Calculated properties

gas-phase reaction GeCl$_{2}$(OCH$_{3}$)$_{2}$ + CH$_{3}$OH → GeCl(OCH$_{3}$)$_{3}$ + HCl
functional: r2SCAN-D4//ωB97X-D3(BJ)
remark: the same calculation in ωB97M-V missed its lab check on activation energies
H(TS) − H(separated reactants) at 298 K on the singlet (S = 0) surface: 40.6 kJ mol⁻¹

gas-phase protolysis Ta((CH3)3CN)(N(CH3)2)3 + (CH3)2NNH2 → Ta(CH3N(CH3)NH)((CH3)3CN)(N(CH3)2)2 + HN(CH3)2
functional: r2SCAN-D4//ωB97X-D3(BJ)
remark: the same calculation in ωB97M-V missed its lab check on activation energies
H(TS) − H(separated reactants) at 298 K on the singlet (S = 0) surface: 5.9 kJ mol⁻¹

RuCl(CO)₃ + CH₃Cl abstraction channel of the gas-phase RuCl₂(CO)₃ + CH₃ reaction
functional: r2SCAN-D4//ωB97X-D3(BJ) (ωB97X-V for some structures)
remark: the same calculation in ωB97M-V missed its lab check on activation energies
ΔH‡(298 K) relative to separated reactants on the doublet surface: 18.3 kJ mol⁻¹

gas-phase reaction Rh(hfac)(CO)$_{2}$ + CH$_{3}$OH → RhH(CH$_{3}$O)(hfac)(CO)$_{2}$, hfac: hexafluoroacetylacetonate
functional: r2SCAN-D4//ωB97X-D3(BJ)
remark: the same calculation in ωB97M-V missed its lab check on activation energies
H(TS) − H(separated reactants) at 298 K on the singlet (S = 0) surface: 141.4 kJ mol⁻¹